Simulation summary

PBE+D3(BJ) run on NbWSe4 [P-6m2], -1.2% biaxial strain in the (0001) plane finished: calculated band gap = 0.00 eV